Simulation summary

Q: What does HSE06 with spin–orbit coupling give for holes in tetragonal ordered Cd$_{0.5}$Zn$_{0.5}$GeAs$_2$ [I$\bar{4}$]?
A: The peak relaxation-time-normalized power factor at 300 K with S at least 100 μV K⁻¹ in absolute value is 6.0 ×10¹⁰ W/(m K² s) and the peak relaxation-time-normalized power factor at 600 K with S at least 100 μV K⁻¹ in absolute value is 27 ×10¹⁰ W/(m K² s).

Q: What does r2SCAN meta-GGA give for Ba3SrBiO6 [R-3]?
A: The E$_f$ is -2.46 eV/atom.